formula; symmetry; theory; remark; result
Ag₂GaAlO₄; I4̄, #82; r2SCAN shifted to the HSE06 gap; -; "computed E_onset − Eg 0.31 eV; direct absorption edge (α = 10 μm⁻¹) 4.76 eV; optical absorption coefficient for vertical transitions at a wavelength of 589 nm 0.00 per μm; photovoltaic efficiency limit of a 0.5 μm film from direct optical transitions 13.1 %"
KCrSe₂; R3̄m, #166; r2SCAN shifted to the HSE06 gap; -; "computed E_onset − Eg 0.57 eV; direct absorption edge (α = 10 μm⁻¹) 2.39 eV; optical absorption coefficient for vertical transitions at a wavelength of 589 nm 0.00 per μm; photovoltaic efficiency limit of a 0.5 μm film from direct optical transitions 12.9 %"
Tl2TbBiSe4; P2/m; r2SCAN+rVV10 shifted to the HSE06 gap; 4f levels left out; "computed E_onset − Eg 0.84 eV; direct absorption edge (α = 10 μm⁻¹) 2.35 eV; optical absorption coefficient for vertical transitions at a wavelength of 589 nm 6.6 per μm; photovoltaic efficiency limit of a 0.5 μm film from direct optical transitions 12.3 %"
WBrCl₃; P1̄, #2; r2SCAN+U+rVV10 shifted to the HSE06 gap; -; "computed E_onset − Eg 1.10 eV; direct absorption edge (α = 10 μm⁻¹) 2.48 eV; optical absorption coefficient for vertical transitions at a wavelength of 589 nm 0.18 per μm; photovoltaic efficiency limit of a 0.5 μm film from direct optical transitions 14.0 %"
Sn₃Se₂Cl₂; C2/m, #12; r2SCAN+rVV10 shifted to the HSE06 gap; -; "computed E_onset − Eg 0.52 eV; direct absorption edge (α = 10 μm⁻¹) 1.97 eV; photovoltaic efficiency limit of a 0.5 μm film from direct optical transitions 18.3 %"
Pd(O2)F2; P-1; r2SCAN+rVV10 shifted to the HSE06 gap; -; "computed E_onset − Eg 0.05 eV; direct absorption edge (α = 10 μm⁻¹) 2.26 eV; optical absorption coefficient for vertical transitions at a wavelength of 589 nm 0.00 per μm; photovoltaic efficiency limit of a 0.5 μm film from direct optical transitions 17.9 %"
CaZnPI; R3̄m, #166; r2SCAN+rVV10 shifted to the HSE06 gap; -; "computed E_onset − Eg 0.65 eV; direct absorption edge (α = 10 μm⁻¹) 3.27 eV; optical absorption coefficient for vertical transitions at a wavelength of 589 nm 0.017 per μm; photovoltaic efficiency limit of a 0.5 μm film from direct optical transitions 8.3 %"
defect chalcopyrite ZnGa2Se4; I-4; r2SCAN shifted to the HSE06 gap; -; "computed E_onset − Eg 0.03 eV; direct absorption edge (α = 10 μm⁻¹) 3.41 eV; optical absorption coefficient for vertical transitions at a wavelength of 589 nm 0.00 per μm; photovoltaic efficiency limit of a 0.5 μm film from direct optical transitions 11.2 %"
KSe2Br4; P1; r2SCAN+rVV10 shifted to the HSE06 gap; -; "computed E_onset − Eg 0.08 eV; direct absorption edge (α = 10 μm⁻¹) 2.90 eV; optical absorption coefficient for vertical transitions at a wavelength of 589 nm 0.00 per μm; photovoltaic efficiency limit of a 0.5 μm film from direct optical transitions 8.9 %"
EuAg₂SnS₄; I222, #23; r2SCAN shifted to the HSE06 gap; -; "computed E_onset − Eg 0.58 eV; direct absorption edge (α = 10 μm⁻¹) 1.77 eV; optical absorption coefficient for vertical transitions at a wavelength of 589 nm 0.31 per μm; photovoltaic efficiency limit of a 0.5 μm film from direct optical transitions 20.1 %"
Cs₃UI₂Cl₆; C2/m, #12; r2SCAN+U shifted to the HSE06 gap; -; "computed E_onset − Eg 0.04 eV; direct absorption edge (α = 10 μm⁻¹) 1.81 eV; optical absorption coefficient for vertical transitions at a wavelength of 589 nm 11 per μm; photovoltaic efficiency limit of a 0.5 μm film from direct optical transitions 24.7 %"
NpZrS4; C2/m; r2SCAN+rVV10 shifted to the HSE06 gap; -; "computed E_onset − Eg 0.26 eV; direct absorption edge (α = 10 μm⁻¹) 2.95 eV; optical absorption coefficient for vertical transitions at a wavelength of 589 nm 0.00 per μm; photovoltaic efficiency limit of a 0.5 μm film from direct optical transitions 11.6 %"
Cs₃CuBr₅; Ibam, #72; r2SCAN+rVV10 shifted to the HSE06 gap; -; "computed E_onset − Eg 0.08 eV; direct absorption edge (α = 10 μm⁻¹) 2.80 eV; optical absorption coefficient for vertical transitions at a wavelength of 589 nm 6.0 per μm; photovoltaic efficiency limit of a 0.5 μm film from direct optical transitions 24.4 %"
CuPS₄; C2/c, #15; r2SCAN+rVV10 shifted to the HSE06 gap; -; "computed E_onset − Eg 0.10 eV; direct absorption edge (α = 10 μm⁻¹) 2.26 eV; optical absorption coefficient for vertical transitions at a wavelength of 589 nm 4.3 per μm; photovoltaic efficiency limit of a 0.5 μm film from direct optical transitions 24.7 %"
Li3Pu2TiS6; C2/m; r2SCAN shifted to the HSE06 gap; -; "computed E_onset − Eg 0.31 eV; direct absorption edge (α = 10 μm⁻¹) 1.81 eV; optical absorption coefficient for vertical transitions at a wavelength of 589 nm 29 per μm; photovoltaic efficiency limit of a 0.5 μm film from direct optical transitions 22.8 %"
CsSnIBr₂; P4/mmm, #123; r2SCAN+rVV10 shifted to the HSE06 gap; -; "computed E_onset − Eg 0.13 eV; direct absorption edge (α = 10 μm⁻¹) 1.70 eV; optical absorption coefficient for vertical transitions at a wavelength of 589 nm 20 per μm; photovoltaic efficiency limit of a 0.5 μm film from direct optical transitions 12.3 %"
Na₂CaPbCl₈; P2/m, #10; r2SCAN+rVV10 shifted to the HSE06 gap; -; "computed E_onset − Eg 0.09 eV; direct absorption edge (α = 10 μm⁻¹) 2.46 eV; optical absorption coefficient for vertical transitions at a wavelength of 589 nm 9.8 per μm; photovoltaic efficiency limit of a 0.5 μm film from direct optical transitions 23.6 %"
Rb₂PH; Pnma, #62; r2SCAN+rVV10 shifted to the HSE06 gap; -; "computed E_onset − Eg 0.29 eV; direct absorption edge (α = 10 μm⁻¹) 2.79 eV; optical absorption coefficient for vertical transitions at a wavelength of 589 nm 0.20 per μm; photovoltaic efficiency limit of a 0.5 μm film from direct optical transitions 16.4 %"
K₂TlPdF₆; C2/m, #12; r2SCAN shifted to the HSE06 gap; -; "computed E_onset − Eg 0.22 eV; direct absorption edge (α = 10 μm⁻¹) 2.84 eV; optical absorption coefficient for vertical transitions at a wavelength of 589 nm 0.00 per μm; photovoltaic efficiency limit of a 0.5 μm film from direct optical transitions 12.1 %"
CaYCuTe₂Se; Cmcm, #63; r2SCAN+rVV10 shifted to the HSE06 gap; -; "computed E_onset − Eg 0.61 eV; direct absorption edge (α = 10 μm⁻¹) 2.88 eV; optical absorption coefficient for vertical transitions at a wavelength of 589 nm 3.1 per μm; photovoltaic efficiency limit of a 0.5 μm film from direct optical transitions 15.8 %"
NaMgBi; P4/nmm, #129; r2SCAN+rVV10 shifted to the HSE06 gap; -; "computed E_onset − Eg 0.17 eV; direct absorption edge (α = 10 μm⁻¹) 1.92 eV; optical absorption coefficient for vertical transitions at a wavelength of 589 nm 14 per μm; photovoltaic efficiency limit of a 0.5 μm film from direct optical transitions 20.8 %"
AgCr₅S₈; P2₁/m, #11; r2SCAN shifted to the HSE06 gap; -; "computed E_onset − Eg 0.22 eV; direct absorption edge (α = 10 μm⁻¹) 1.81 eV; optical absorption coefficient for vertical transitions at a wavelength of 589 nm 15 per μm; photovoltaic efficiency limit of a 0.5 μm film from direct optical transitions 25.7 %"
W₃Se₂S₄; P3m1, #156; r2SCAN shifted to the HSE06 gap + spin-orbit coupling; -; "computed E_onset − Eg 0.71 eV; direct absorption edge (α = 10 μm⁻¹) 2.35 eV; optical absorption coefficient for vertical transitions at a wavelength of 589 nm 4.5 per μm; photovoltaic efficiency limit of a 0.5 μm film from direct optical transitions 14.9 %"
CeMnCl6; C2/m; r2SCAN+U+rVV10 shifted to the HSE06 gap; -; "computed E_onset − Eg 0.19 eV; direct absorption edge (α = 10 μm⁻¹) 2.17 eV; optical absorption coefficient for vertical transitions at a wavelength of 589 nm 2.1 per μm; photovoltaic efficiency limit of a 0.5 μm film from direct optical transitions 18.3 %"